FeNi4 (Immm) (-1.5% biaxial strain in the (100) plane) was studied in DFT (r2SCAN), where its lattice constant a equals 2.507 Å, its lattice constant b equals 3.448 Å, its lattice constant c equals 12.24 Å, its density equals 9.119 g/cm³, its mean distance to the nearest neighbour equals 2.427 Å and its shortest distance from Ni to its first shell of neighbours equals 2.417 Å. As measured, unstrained Fe0.2Ni0.8 (alloy, fcc, Fm-3m) has a density of 8.65 g/cm³ (298 K).

Si4C3Ge (I-42m, #121) (under uniaxial strain of +0.8% in the [001] direction) was studied in DFT (r2SCAN), where its lattice constant a equals 4.655 Å, its lattice constant c equals 9.300 Å, its density equals 3.642 g/cm³, its mean distance to the nearest neighbour equals 1.971 Å, its shortest distance from Ge to its first shell of neighbours equals 2.240 Å and its longest distance from Ge to its first shell of neighbours equals 2.240 Å.

Within DFT (r2SCAN), AuCuGa2O4 (P-6m2, #187) is found to have a lattice constant a of 2.986 Å, a lattice constant c of 11.88 Å, a density of 8.402 g/cm³ and a mean distance to the nearest neighbour of 1.949 Å.

Within DFT (r2SCAN), PbSn2Te2Se (C2) is found to have a lattice constant a of 7.695 Å, a lattice constant b of 13.76 Å, a lattice constant c of 7.726 Å, a density of 6.721 g/cm³, a mean distance to the nearest neighbour of 2.970 Å and a β of the conventional cell of 109.8 °.